Calculated properties

compound & symmetry & theory & result \\
\hline
ZrSnS$_{4}$ (zirconium tin sulfide) & #10 & r2SCAN+D3(BJ) & formation energy -1.16 eV per atom \\
GaAl$_{2}$P$_{3}$ (gallium aluminum phosphide) & #119 & r2SCAN+D3(BJ) & calculated lowest direct bandgap 2.192 eV \\